First-principles data

Calculations on Bi2Al4O9 (space group Pbam) (temperature: 300, bands: hse06, carriers: holes, doping: 19) with AMSET (r2SCAN's bands fitted to HSE06's, with spin-orbit coupling) yield an AMSET-calculated hole mobility μh at room temperature of 9 cm² V⁻¹ s⁻¹, a hole mobility μh at room temperature along the second-highest-mobility axis (AMSET) of 5 cm² V⁻¹ s⁻¹, a Fröhlich scattering fraction for holes in the impurity-free crystal at room temperature of 99 %, an inverse hole lifetime due to polar phonons in the impurity-free crystal at room temperature of 111.0 per ps, an AMSET-calculated mobility at room temperature for a hole concentration of 10¹⁹ cm⁻³ of 9 cm² V⁻¹ s⁻¹ and an AMSET-predicted p-type electrical conductivity at a carrier density of 10¹⁹ cm⁻³ and T = 300 K of 14 S/cm.